orthorhombic Li9Sb2As [#63]; DFT (PBEsol); average distance from As to its 11 nearest neighbors: 2.771 Å